Formula; Space group; System; Method; Result; lab value
Cs4Rb6K4Si4Te3F24; R-3m; -; r²SCAN; ΔHf -2.97 eV/atom; -
Nb14S5; Pnma; (100) face; RPBE; H adsorption energy (RPBE) -0.91 eV; -
monticellite (calcium magnesium orthosilicate); Pnma; -; r²SCAN; "shear modulus μ 59 GPa; elastic modulus (E) 150 GPa"; shear modulus 55.2 GPa (monticellite (olivine), single crystal, 298 K, isotropic average)
LiPt2Al; Fm-3m; (210) surface; r2SCAN+rVV10; workfunction 4.16 eV; -
chalcopyrite lithium gallium selenide; -; (101) face; r2SCAN+rVV10; surface energy 0.60 J/m2; -
GaTaO4 (gallium tantalate); Pbcn; -; r²SCAN; "shear modulus μ 125 GPa; elastic modulus (E) 321 GPa"; -
HfNi; Pmma; (111) face, no spin; r²SCAN; surface energy 1.92 J/m2; -
K2OsF6; P-3m1; -; r²SCAN; ΔHf -2.52 eV/atom; -